{"formula": "trigonal As2HgNa2Ra3S2", "sg": "#164", "xc": "HSE", "theoretical smallest valence-to-conduction band separation at the same k-point [eV]": 1.74, "theoretical fundamental gap including spin–orbit effects [eV]": 1.50}
{"formula": "tetragonal BaCa2CsSbSn", "sg": "#129", "xc": "r2SCAN+rVV10", "modulus of rigidity [GPa]": 12, "Young's modulus (Y) [GPa]": 31}